{"compound": "TaMoN", "space_group": "P4/nmm", "method": "r2SCAN-L", "density of states N(E) averaged over approximately E_F ± 0.4 eV [states/eV per atom]": 0.276}
{"compound": "MgSnIn₄S₈", "space_group": "R3m", "method": "HISS", "density of states N(E) averaged over approximately E_F ± 0.4 eV [states/eV per atom]": 0.099}
{"compound": "Hf₂Zr₂NbS₁₀", "space_group": "P-3m1", "system": "neutral point defect Nbᵢ, 45-atom supercell, elemental reference states", "method": "HSE06+D3(BJ)", "remark": "doubtful: it includes the strain energy of another functional's geometry", "ΔE_f [eV]": 0.43}
{"compound": "FeRh₃Al₂", "space_group": "P4/mmm", "system": "point defect Ni_Fe, 1 out of 4", "method": "PBEsol+DMFT", "highest long-lived on-site d-electron moment in the paramagnetic (PM) phase [μB]": 2.995, "highest instantaneous on-site magnetic moment of the d electrons [μB]": 3.120}
{"compound": "TiV₂Ta₃Ge₃", "space_group": "Amm2", "method": "r2SCAN meta-GGA", "net magnetic moment μ [μB/atom]": 0.36}
{"compound": "Ca₂VIr₃", "space_group": "P6₃/mmc", "method": "PET-OMAD-S (machine-learned potential)", "lowest Γ-point phonon frequency excluding acoustic modes (imaginary reported as negative) [1/cm]": 66.89}
{"compound": "V₄W₃", "space_group": "C2/m", "method": "GGA-PBEsol", "density of states N(E) averaged over approximately E_F ± 0.4 eV [states/eV per atom]": 1.001}
{"compound": "(110) ScNi₂Zn surface", "space_group": "P4/mmm", "system": "film 4.4 angstroms in thickness", "method": "DFT-LDA", "calculated E_gap [eV]": 0.00}
{"compound": "Sr₂Au₃AgGa₄", "space_group": "P-4m2", "system": "neutral point defect v_Au (5-fold site), 30-atom supercell, elemental reference states", "method": "PET-OMAD-S (machine-learned potential)", "ΔE_f [eV]": 1.61}
{"compound": "CsHg2GaSe4", "space_group": "I222", "system": "(100) surface, 13.3 Å film", "method": "HSE06 hybrid DFT", "calculated lowest direct band-gap energy E_dir [eV]": 2.727}
{"compound": "Ca2Pd4InSn", "space_group": "P-3m1", "system": "(10-10) surface, 3.9 Å film", "method": "r2SCAN+SOC", "remark": "doubtful", "density of states N(E) averaged over approximately E_F ± 0.2 eV [states/eV per atom]": 0.632}
{"compound": "(10-10) CrRu₃ surface", "space_group": "P6₃/mmc", "system": "film 11.5 angstroms in thickness", "method": "r2SCAN+rVV10", "remark": "doubtful: the cells may be in different spin or electronic states, so their differences needn't come from the stated change", "work function Φ [eV]": 4.83}